Task: estimate the MACE-MPA-0 (machine-learned potential) result for Na substituting for Fe in epsilon-FeSi (P213) (1 in 16).
Answer: substitutional energy 3.66 eV